{"compound": "KNa2BP2", "space_group": "Pnnm", "method": "r2SCAN+rVV10", "magnetic moment [μB/atom]": 0.00}
{"compound": "CsBr4Cl", "space_group": "Cmcm", "method": "r2SCAN+rVV10 with independent particles and HSE06's gap, where absorption reaches 1 per μm", "remark": "by direct transitions alone, 0.42 eV above the indirect gap", "threshold energy hν for an absorption coefficient of 1 per micron [eV]": 3.47}
{"compound": "PbLa2Se4", "space_group": "I-42d", "method": "HSE06", "calculated minimum direct band gap [eV]": 2.54, "calculated Eg (with SOC) [eV]": 2.13, "lab value": "PbLa2Se4 (I-43d): band gap 1.26 eV (p-type)"}
{"compound": "Ba2TiSnO6", "space_group": "R-3m", "method": "r2SCAN with independent particles and G0W0's gap", "IPA optical dielectric constant": 4.38, "Abbe no.": 28.7, "polarization-dependent absorption edge shift [eV]": 0.13, "absorption coefficient at 230 nm [per μm]": 23.34}
{"compound": "TaRuSb", "space_group": "F-43m", "method": "PBEsol", "lattice thermal conductivity enhancement on complete isotopic purification at 300 K (PBEsol) [%]": 1.3}
{"compound": "AgBe2AlS4", "space_group": "R3m", "method": "a learned potential, harmonic, on a structure that the potential relaxed and DFT didn't", "MLIP-predicted lowest ω_opt(Γ) (< 0 if imaginary) [1/cm]": -30, "ω_max(Γ) (MLIP, no LO-TO splitting) [1/cm]": 659, "lowest cell-doubling zone-boundary phonon frequency (MLIP, imaginary modes shown as negative) [1/cm]": -28, "frequency of the most unstable phonon mode with a machine-learned interatomic potential (negative, or 0 if all modes are stable) [1/cm]": -30, "maximum phonon frequency (machine-learning potential) [1/cm]": 688}
{"compound": "Bi2CdS4", "space_group": "Fd-3m", "method": "PBE", "magnetic moment [μB/atom]": 0.00}
{"compound": "SnP2S6", "space_group": "Fdd2", "method": "r2SCAN+rVV10", "magnetic moment [μB/atom]": 0.00}
{"compound": "Li3AgCr2O8", "space_group": "C2/m", "method": "HSE06", "calculated VBM–CBM gap [eV]": 2.62}
{"compound": "Hg4ZrCl5", "space_group": "Cmmm", "method": "r2SCAN+D4", "width of the transparency window above the lowest plasmon [eV]": 0.44, "hyperbolic bandwidth [eV]": 2.60, "CIELAB chroma": 9, "CIELAB L*": 71, "a*": -3, "CIELAB b*": 9}
{"compound": "KB5C", "space_group": "P4/nmm", "method": "r²SCAN", "volumetric mass density [g/cc]": 2.50, "formation energy ΔEcp relative to the most competing phases [meV/atom]": -60, "cohesive energy per atom [eV atom⁻¹]": 5.83}
{"compound": "Nd2InGe2", "space_group": "P4/mbm", "method": "PBEsol, harmonic", "PBEsol highest phonon frequency ω_max [1/cm]": 221, "PBEsol frequency of the most unstable phonon mode (negative, or 0 if no mode is unstable) [1/cm]": 0, "softest optical mode frequency at q = 0 in GGA-PBEsol (negative if unstable) [1/cm]": 67, "Ge-projected mean phonon frequency from PBEsol [1/cm]": 145, "DFT-PBEsol per-axis ⟨u²⟩^(1/2) of Ge at T = 298 K [angstrom]": 0.092, "DFT-PBEsol per-axis ⟨u²⟩^(1/2) of Ge at T = 0 K [angstrom]": 0.0431}
{"compound": "In2Mo6Se7", "space_group": "R3", "method": "r²SCAN", "volume per atom [Å³ per atom]": 21.3}
{"compound": "AgP8I", "space_group": "Pm", "method": "r²SCAN", "magnetic moment [μB/atom]": 0.00}
{"compound": "SrMgBiH", "space_group": "R-3m", "method": "PBEsol", "ΔHf [eV atom⁻¹]": -0.58}
{"compound": "Li2MgIn2", "space_group": "P4/mbm", "method": "r²SCAN", "ΔHf [eV atom⁻¹]": -0.23}